Calculated properties

| Crystal | Case | Theory | Bader charge of Y (average) [e] | Bader charge of Hf (average) [e] | Bader charge of Nb (average) [e] | Bader charge of O (average) [e] |
|---|---|---|---|---|---|---|
| P21/c monoclinic phase of HfO2 with Y dopants on 6.25% of cation sites and Nb co-dopants on 6.25% | stress-free, one quasi-random Hf28Y2Nb2O64 cell | r2SCAN+rVV10 | 2.24 | 2.72 | 2.88 | -1.35 |